Simulation summary

monoclinic HfO2 [P21/c], Si on Hf's site, net spin 0 μB at charge 0 and 1 μB at charge -1, in a metastable form at charge 0 / DFT-HSE06 (remark: from an extrapolated curve; such values missed their lab check) / relaxation energy in charge state -1, from the equilibrium geometry of charge state 0: 2.21 eV
bare Si(100) in the p(2×2) buckled-dimer reconstruction, F atom (in C2F3O2; bonded to C; one of 3 alike) of reacted CF3COOH (split into C2F3O2 (on Si) and H (on Si)), surface concentration Γ = 0.85 nm⁻² / PBEsol ΔSCF on r2SCAN+rVV10 geometries (remark: other products may be lower) / BE(F 1s) relative to E_vac of the surface prior to adsorption (single-line experimental calibration): 692.43 eV
rutile SnO2, substitutional iridium on the tin site / r2SCAN with HSE06 band edges (remark: a charge may not be stable; the carriers may be the host's own) / q_max (stable charge states): 3 e
rhombohedral YOF [R-3m, no. 166], interstitial nitrogen atom / G₀W₀@r2SCAN + r2SCAN relaxation energies (remark: a lower state may be missing; an unsure finite-size correction; the carriers may be the host's own; a charge may not be stable; the host's gap may be too narrow; not converged with the cell's size; not checked against measurements) / (3+/2+) level relative to the valence band maximum: 1.07 eV
layered hexagonal ZnO, held flat, with Ti substituted on 2.08% of cation sites and 2.08% of cation sites left vacant for charge compensation, no applied stress, one SQS realization with cell contents Zn46TiO48 / r2SCAN+rVV10 (remark: not checked against measurements) / a-axis lattice parameter: 3.414 Å / c-axis lattice parameter: 4.445 Å
gas-phase dissociative ionization e⁻ + BH(NEt2) → B(NEt2)⁺ + H + 2 e⁻ / CCSD(T)//ωB97X-D3(BJ) (remark: not checked against measurements) / Eth (thermochemical, 0 K): 10.95 eV
the gas-phase dissociative ionization e⁻ + Si(NCO) → Si + NCO⁺ + 2 e⁻ / r2SCAN-D4//ωB97X-D3(BJ) (remark: not checked against measurements) / Eth (thermochemical, 0 K): 16.39 eV
TiN (100), bare, MoO2Cl2 adsorbed on a full inhibitor layer of 1-hexyne (bound by BuCCH → C6H9* + ½ H2; 5.6 per nm²), 1.78 nm² periodic slab model / r2SCAN+rVV10 / minimum Mo(molecule)–H(inhibitor) distance: 3.17 Å / z-position of the precursor Mo relative to the top heavy atom of the undisturbed layer: 2.2 Å / net charge of the adsorbed molecule by Bader charge analysis: -0.27 e
ZrCp(NMe2)3 adsorbed on amorphous SiO2 with 4.1 OH per nm², coverage 0.69 per nm², intact / r2SCAN+rVV10 (remark: one small patch, and a learned potential made the glass; the surface is metastable, as it has a lower form; at best metastable, as a reacted form is lower in r2SCAN+rVV10) / net Bader charge of the adsorbate: 0.20 e / adsorption-induced change in vacuum level, ΔE_vac: -0.85 eV
pristine Co(0001), reaction CoCp2 → C10H9Co* + H* (by C-H scission; CoCp2 = bis(cyclopentadienyl)cobalt) at a full inhibitor layer of (dimethylamino)trimethylsilane (bound by SiMe3(NMe2) → SiC5H14N* + ½ H2; 2.0 per nm²), less one molecule per cell,, 1.47 nm² periodic slab, gas held at 10 Pa / transition-state theory on rev-vdW-DF2//r2SCAN+rVV10 (remark: not checked against measurements; assumes that the H is carried off; its electronic state is in doubt; with estimated vibrations) / log10 of the net turnover frequency in s⁻¹ at 150 °C, neglecting competing reactions: 4.3 / log10 of the net turnover frequency in s⁻¹ at 250 °C, neglecting competing reactions: 4.2 / log10 of the net turnover frequency in s⁻¹ at 350 °C, neglecting competing reactions: 4.2
reaction RuCl2(CO)3* + AlH2* → RuCl(CO)3* + AlH2Cl* on the Al-terminated RuAl(100) surface / harmonic transition-state theory on RPBE//rev-vdW-DF2 (remark: only an estimate, as no saddle converged) / 200 °C forward rate constant per site at unit coverages, log10(k/s⁻¹): 4.5 / 300 °C forward rate constant per site at unit coverages, log10(k/s⁻¹): 6.0 / 400 °C forward rate constant per site at unit coverages, log10(k/s⁻¹): 7.1 / log10 of the reverse rate coefficient in s⁻¹ per surface site at 300 °C, for unit coverages of the reacting species: 0.8
Lu3Pd2Ga9 [Immm, no. 71], r2SCAN-optimized geometry with lattice parameters a < b < c / LAK + Boltzmann transport with a constant mean free path (remark: the same calculation in r2SCAN missed its lab check) / apparent carrier conc. n_Hall at 295 K (from magnitude of avg. RH): 7.08 ×10²² cm⁻³ / 295 K Hall mobility per nm of MFP: 0.237 cm²/Vs
polar Pca2₁ ZrO2 with cation-site Al and anion-site F fractions of 6.25% and 3.12% respectively, no applied stress, one SQS realization with cell contents Zr30Al2O62F2 / DFT (LDA) / orientationally averaged static dielectric constant, clamped cell: 25.5 / static k value along the long a-axis at fixed strain: 21.8 / low-frequency dielectric constant along [010], clamped cell: 26.8 / clamped static relative permittivity along the polar axis c: 27.9
amorphous ternary oxide containing gallium and zinc in a mole ratio of 5 to 1, Ga atom (neighbours O at 1.84, 1.86, 1.86 and 1.97 Å; nearest metal Ga at 2.85 Å; 4.83 Å from the defect) at an O vacancy (charge +1; the missing O was bonded to 3 Ga; nearest metals Ga at 1.8 Å, Ga at 2.1 Å, Ga at 2.6 Å, Ga at 3.1 Å and Ga at 3.1 Å) / LAK on r2SCAN geometries (remark: a learned potential made the glass; this form is never the stable one in HSE06) / s-projected atomic spin population (PAW sphere): 0.001 electrons / on-site p spin magnetisation within the PAW radius: 0.001 electrons / d-projected spin population within the atomic PAW sphere: 0.001 electrons
a-In–Ga–Zn–O with cation ratio In:Ga:Zn = 1:1:2, O atom (bonded to 1 In, 1 Ga and 1 Zn; 3.32 Å from the defect) at an O vacancy (charge +2; the missing O was bonded to 2 Ga and 1 Zn; nearest metals Ga at 2.1 Å, Zn at 2.4 Å, Zn at 3.1 Å, Ga at 3.2 Å and Zn at 3.5 Å) / LAK on r2SCAN geometries (remark: such values missed their lab check; a learned potential made the glass) / ¹⁷O quadrupolar coupling constant C_Q: 4.68 MHz
atomic N adlayer on Si-terminated TaSi2(10-12), periodic surface cell of 1.53 square nanometres / optB88-vdW//rev-vdW-DF2 (remark: not checked against measurements; the surface itself rearranges; at best metastable in rev-vdW-DF2; lies above a mixture of thinner and denser layers in rev-vdW-DF2; may be far too high, as forms that rebuild the surface were set aside) / average formation energy per adsorbate at a coverage of 11.1 nm⁻², relative to gas-phase N2: -0.94 eV / average formation energy per adsorbate at a coverage of 13.8 nm⁻², relative to gas-phase N2: -0.82 eV
4H-SiC [P63mc], Sn on C's site, 4H polytype, hexagonal (h) C site, neutral / DFT-HSE06 (remark: from a small supercell, whose images affect the defect strongly) / on-site IFC of Sn (softest axis): 27.4 eV/Å² / intermediate principal value of the onsite force-constant tensor Φii of the tin atom: 28.3 eV/Å² / on-site force constant of Sn along the stiffest direction: 28.3 eV/Å²
the gas-phase dissociation WBr3 → WBr2 + Br / CCSD(T)//ωB97X-D3(BJ) (remark: not checked against measurements) / BDE at 0 K: 3.73 eV
amorphous In-Ga-Zn oxide (In:Ga:Zn = 1:4:1), O atom (bonded to 2 Ga and 1 Zn at 1.83 to 1.90 Å), defect-free, quenched sample 2 / LAK on r2SCAN geometries (remark: such values missed their lab check; a learned potential made the glass) / ¹⁷O quadrupolar coupling constant C_Q: 4.44 MHz
substitutional Cl at the O site in amorphous InGaZnO4 quenched at 270 K/ps, average over sites / DD-PBE0 (remark: a learned potential made the glass; not checked against measurements; some of its traps are shallow in r2SCAN, and may ionise in a larger cell) / (+/−) level's depth below the conduction band minimum: 0.00 eV
bare Rh(111), reaction AlHMe2 → AlMe2* + H* (dissociative adsorption), 0.99 nm² cell / RPBE//r2SCAN+rVV10 (remark: not checked against measurements; its electronic state is in doubt; other bonds change too; r2SCAN+rVV10's magnetism here may be an artefact) / reaction energy relative to the separated reactants: -2.03 eV
HfZrO4 [Pc, no. 7], substitutional gallium on the hafnium site, polar orthorhombic, layer-by-layer Hf/Zr ordering on (001), defect charge -2, total spin 1/2, defect point group ≈ C1 / r2SCAN on HSE06 geometries (remark: this charge is never the stable one) / total net spin on gallium atoms: 0.48 electrons / total net spin on hafnium atoms: 0.04 electrons / total net spin on oxygen atoms: 0.38 electrons / total net spin on zirconium atoms: 0.10 electrons
pristine In–O bond near the a-SiO2/a-InGaZnO4 interface (structural model 2), 0.4 Å into the amorphous SiO2 from interface 1, total charge 0, reaction: In-O + HF → In-F + H-O / HISS (remark: one path at one site in one model; the bonds that change differ from those named; not checked against measurements) / initial-state energy on the reaction path, measured from the bare neutral site and isolated HF: -0.04 eV / TS energy referenced to the separated reactants, neutral site and gas-phase HF: 1.49 eV / final-state energy on the reaction path, measured from the unreacted neutral site and isolated HF: 1.38 eV
alpha-MoSi2 [I4/mmm], Sn on Si's site / DFT-PBEsol (remark: not checked against measurements) / minimum principal component of the elastic dipole tensor (positive = expansive): 11.3 eV / second-largest principal component of the elastic dipole tensor (positive if the defect expands the lattice): 11.3 eV / largest principal value of the elastic dipole tensor (positive for lattice expansion): 14.7 eV
YNiAl4 [Cmcm], r2SCAN structure, axes a < c < b / DFT-HSE06 / average carrier speed at the Fermi level: 7.40 ×10⁵ m/s
bare W(110), ordered monolayer of the amine C8H19N (R-NH2 → RNH2*, R = octyl), 3.54 molecules per nm², 1 per cell / rev-vdW-DF2 (remark: this kind of calculation missed its lab check; such changes were mostly too negative) / work-function modification Δϕ due to the coating: -2.51 eV
Cl-adsorbed NiSi(010) (10.6 atoms/nm² on the bare surface, Pnma setting with b shortest), in-plane supercell area: 1.13 nm2 / r2SCAN+rVV10 (remark: a rebuilt layer, which a real surface needn't reach; the starting surface has a lower form) / ⟨q_Bader⟩ before modification, lifted surface Si bonded to 3 added Cl: 0.29 e / ⟨q_Bader⟩ after modification, lifted surface Si bonded to 3 added Cl: 2.00 e
gas-phase dissociative electron attachment e⁻ + SbMe2(iPr) → SbMe(iPr) + CH3⁻ / r2SCAN-D4//ωB97X-D3(BJ) (remark: not checked against measurements) / Eth (thermochemical, 0 K): 2.44 eV
Ag on Ti's site in amorphous Ti42C17N41, mean over sites / DFT-r2SCAN (remark: not checked against measurements; a learned potential made the glass; only 1 site gave a value; sites were chosen for an easy hop of the host's atom) / migration energy for exchange with a neighbouring Ti vacancy: 0.45 eV
an isolated pair of neutral Te and Lu atoms, lowest electronic state found, head-on collision, by centre-of-mass energy / scalar-relativistic ωB97M-V (remark: not checked against measurements) / minimum internuclear distance at a collision energy of 1000 eV: 0.737 Å / minimum internuclear distance at a collision energy of 3000 eV: 0.543 Å
hydrogenated amorphous silicon nitride (SiN:H) with 20% H (modelled as Si44N62H26), one NO molecule, at one cell's lowest site, centred 1.69 Å from the nearest atom of the undisturbed glass, closest contact N to N 2.11 Å / r2SCAN on r2SCAN+rVV10 geometries (remark: not checked against measurements; the glass is a bond-switching model; the search can miss sites where the gas takes an electron or reacts) / energy of solution from the gas phase (negative if energetically favourable): 0.39 eV
dissociation of adsorbed NHNH into 2 adsorbed NH on Ni(111) / harmonic transition-state theory on RPBE//rev-vdW-DF2 / log10 of the forward rate constant in s⁻¹ at 200 °C: 7.8 / log10 of the forward rate constant in s⁻¹ at 300 °C: 8.7 / log10 of the forward rate constant in s⁻¹ at 400 °C: 9.4 / log10 of the reverse rate coefficient in s⁻¹ per surface site at 300 °C, for unit coverages of the reacting species: -6.7 / log10 of the reaction probability per gas-surface collision at 300 °C: -0.8